DFT results

compound; system; method; shortest bond from adsorbate Rh to surface Rh [Å]; shortest bond from adsorbate C to surface Rh [Å]; shortest bond from adsorbate N to surface Rh [Å]; shortest bond from adsorbate O to surface Rh [Å]; Rh-N bond length within the adsorbate [Å]; longest C-N bond length within the adsorbate [Å]
adsorbed RhO(Me-amd) on rhodium (111); Me-amd: N,N'-dimethylacetamidinate; rev-vdW-DF2; 2.45; 2.26; 2.05; 2.00; 1.97; 1.48